DFT results

* the reaction COOH* → CO2* + H* on Mo(111): r2SCAN+rVV10//rev-vdW-DF2 (remark: not checked against measurements) reaction energy with each species adsorbed separately -1.12 eV
* the reaction Ru(dmbd)(CO)2* → Ru(dmbd)(CO)* + CO* on Ru(10-15), dmbd: 2,3-dimethylbutadiene: r2SCAN+rVV10//rev-vdW-DF2 (remark: this method puts whole depositions too far uphill; a bond is so stretched that an adsorbate may be little more than its pieces) reaction energy with each species adsorbed separately -0.16 eV
* amorphous SiO<sub>2</sub> surface bearing 4.1 OH groups per nm², reaction O-H* + SiH2(NEt2)2 → O-SiH2(NEt2)* + HNEt2 (first ligand exchange), A = 1.45 nm² per surface cell: RPBE//r2SCAN+rVV10 (remark: not checked against measurements; one patch of a glass that a learned potential made; the by-product is still bonded) reaction energy from separated reactants to adsorbed products, before desorption 0.13 eV, ΔE<sub>des</sub> of the gaseous product -0.76 eV